C₁₁H₁₀MoNO₄Pt (space group P1̄, #2)
functional: r2SCAN+rVV10
me* (18° from [001]): 13 m_0
electron effective mass at 13° from the normal to the ac plane: 40 m_0

Pd3Pt2In4 (space group C2/m)
functional: r2SCAN meta-GGA
unscreened free-electron (Drude) plasma energy: 6.41 eV
smallest principal value of unscreened ħω_p: 5.48 eV
lowest-energy plasmon: 11.94 eV
quasi-static Q_LSPR (−ε1/ε2) at 633 nm: 0.57
αs (opaque sample): 35 %
daylight transmittance of a 10 nm film: 40 %

MnCo₂AlC (space group P4/mmm, #123)
functional: r2SCAN meta-GGA
magnetic moment: 0.00 Bohr magnetons per atom

Gd₅AgS₈ (space group I4̄, #82)
functional: r2SCAN meta-GGA
main component Vzz of the EFG tensor at Ag: 6.40 ×10²¹ V/m²
(Vxx − Vyy)/Vzz at the Ag site: 0.00